Simulation summary

Within HSE06 (partly with r2SCAN force constants) + T-matrix, a Nb atom occupying a Si lattice site (Nb<sub>Si</sub>) in 3C-carborundum in No. 216 (q = +1) (remark: not checked against measurements; the defect's scattering is probably a little low; a charged defect's resonance can depend on the cell's size; from a small supercell, whose images affect the defect strongly) is found to have a lowest resonant phonon-scattering frequency (sharp or broad, from the scattering phase shifts) of 5.3 THz. Within PBEsol on HSE06 geometries, an Ag atom occupying a Ga lattice site (Ag<sub>Ga</sub>) in gallium mononitride (charge +1, spin 3/2, about C3v symmetry, nucleus: Ga with 4 N at 1.94 to 1.95 Å, 6.1 Å from the atom with the most spin, mean of 6 alike) (remark: the isotropic part lacks core polarization) is found to have an isotropic ⁶⁹Ga hyperfine coupling a of -2.55 MHz and an axial ⁶⁹Ga hyperfine coupling b (A∥ = a + 2b) of 0.23 MHz. Within harmonic transition-state theory on r2SCAN+rVV10//rev-vdW-DF2, the reaction CH3OH* → CH3O* + H* on Ru(0001) precovered with 0.6 cymene per nm² (1.59 nm² cell, cymene: p-cymene) (remark: the same calculation in rev-vdW-DF2 missed its lab check on clean surfaces' barriers) is found to have a log10 of the forward rate constant in s⁻¹ (200 °C) of 7.4, a log10 of the forward rate constant in s⁻¹ (300 °C) of 8.4, a log10 of the forward rate constant in s⁻¹ (400 °C) of 9.1 and a log10 of the backward rate constant in s⁻¹ (300 °C, per site at unit coverages) of 1.7. an additional Ar atom in a-Ti<sub>37</sub>Al<sub>27</sub>C<sub>36</sub> (in one cell, at the most stable site, with nearby atoms Ti 2.67, C 2.85, Al 2.89, Ti 2.89, Ti 3.12 Å away) was studied in r2SCAN (remark: a most stable site has a host atom moved to another place, and a lower one may have been missed; a learned potential made the glass), where its Bader charge of Ar equals -0.16 e, its rough partial volume of Ar equals 31.2 Å³ and its largest displacement of a host atom (one of C) equals 2.74 Å.